| Compound | Case | Functional | Remark | Zn 2p3/2 core-level binding energy (CLBE, from the surface's pre-adsorption vacuum level, aligned to one measured peak) [eV] |
|---|---|---|---|---|
| hydroxylated wurtzite ZnO(0001) with a bridging OH density of 5.6 × 10¹⁴ cm⁻² | surface Zn atom (bonded to 3 O, and to O of the adsorbate; 1.4 Å below the adsorbate-free surface's top heavy atom) beside the adsorbed product of the step O-InEt2* + H2O → O-InEt(OH)* + C2H6 (earlier: InEt3 binds at O-H and loses Et as C2H6), surface coverage 0.92 nm⁻² | HSE06 ΔSCF on r2SCAN+rVV10 geometries | its lab check passed, but had no case like this; the slab has an unscreened polarization field; the slab's own field lowers the top's lines by roughly 0.2 eV against the substrate's; its calibration, in a metal, may not carry over; the product may have lower forms | 1024.03 |